formula, case, theory, remark, result
amorphous SiO2 with 4.1 OH per nm², "surface O atom (bonded to Si, and to Ta of the adsorbate; 0.4 Å below the adsorbate-free surface's top heavy atom) beside reacted Ta(NMe2)5 (turned into C10H31N5Ta (with H from the slab, on O)), coverage 0.69 per nm²", r2SCAN ΔSCF on r2SCAN+rVV10 geometries, "its lab check passed, but had no case like this; one small patch, and a learned potential made the glass; the surface is metastable, as it has a lower form; other products may be lower", "O 1s core-level binding energy (CLBE, from the surface's pre-adsorption vacuum level, aligned to one measured peak) 536.11 eV; O 1s core-level shift with respect to the substrate line -2.09 eV; O 1s initial-state shift vs. the substrate line -1.31 eV; O 1s final-state shift vs. the substrate line -0.78 eV"
Mo(OH)Cl3* → MoCl3* + OH* on Mo(110), -, harmonic transition-state theory on optB88-vdW//rev-vdW-DF2, "the same calculation in rev-vdW-DF2 missed its lab check on barriers; the path may rise further; only an estimate, as no saddle converged; further bonds break past the saddle", "200 °C forward rate constant, log10(k/s⁻¹) 8.7; 300 °C forward rate constant, log10(k/s⁻¹) 9.5; 400 °C forward rate constant, log10(k/s⁻¹) 10.1; 300 °C reverse rate constant per site at unit coverages, log10(k/s⁻¹) 13.1"
isolated In atom dissolved interstitially in an amorphous Si-rich SiN:H dielectric (H atomic fraction 13%), "defect charge +1, EF at mid-gap, mean over cells (lowest-energy site in each)", DFT-r2SCAN, not checked against measurements; the glass is a bond-switching model, solution energy referenced to bulk In 1.21 eV; solution energy relative to a free In atom -1.19 eV
"ZnO (wurtzite), La content 12.5% of cation sites, compensating cation vacancies 6.25% of cation sites", "zero external stress, random alloy modelled by one Zn39La6O48 SQS", DFT-HSE06, not checked against measurements, cell length a 3.314 Å; cell parameter c 5.298 Å
"Ga/Ta co-substituted Pca2₁ Hf0.5Zr0.5O2 (Ga on 6.25% of cation sites, Ta on 6.25% of cation sites)", "0 GPa, one Hf14Zr14Ga2Ta2O64 quasirandom supercell, spatially uniform +P to −P switching, cross-plane oxygen motion through Pbcm", r2SCAN+rVV10, -, mean anion displacement relative to the cations 0.738 Å; effective anion charge averaged over the switching path -2.03 e
"AlN(10-10), with one NH2 on each top Al and one H on each top N", "reaction N-AlMe(OiPr)* + H → N-Al(OiPr)(CH2)* + H2 (hydrogen abstraction by a radical; following N-H* + AlMe2(OiPr) → N-AlMe(OiPr)* + CH4; the grafted Al is bonded to one N and one NH2 of the surface), 0.93 nm² cell", r2SCAN+rVV10, not checked against measurements, Ea from the adsorbed state 0.32 eV; ΔETS with reactants at infinite separation as reference 0.04 eV; reverse reaction barrier relative to the adsorbed product state 0.40 eV
reactant complex of the gas-phase abstraction Rh(cod)Cp + H → Rh(cyclo[CH2CH2CHCHCH2CHCHCH])Cp + H2, "doublet; cod: 1,5-cyclooctadiene", PW6B95-D3(BJ)//ωB97X-D3(BJ), not checked against measurements, enthalpy change from the free reactants at 298 K -0.9 kJ mol⁻¹
the gas-phase dissociative ionization e⁻ + GaCl2(OiPr) → GaCl(OiPr) + Cl⁺ + 2 e⁻, -, PBE0-D3(BJ)//ωB97X-D3(BJ), not checked against measurements, 0 K thermochemical threshold energy 17.11 eV